{"formula": "AsGa", "case": "substitutional Co impurity at the Ga site, -1 charge state, S = 3/2, nearly tetrahedral (Td) symmetry", "xc": "r²SCAN on HSE06 geometries", "net spin on all the As atoms [electrons]": 0.43, "net spin on all the Co atoms [electrons]": 2.38, "net spin on all the Ga atoms [electrons]": 0.19}